r2SCAN with the RPA's correction predicts that the V_O (q = 0) defect in Sr2GaTaO6 (space group I4/m, #87) has an energy of a vacancy of the most electronegative element with the RPA's correction of 6.11 eV.

r2SCAN+rVV10 with the RPA's correction predicts that the V_O (q = 0) defect in LiGaSi2O6 clinopyroxene (space group C2/c, #15) has an energy of a vacancy of the most electronegative element with the RPA's correction of 5.44 eV.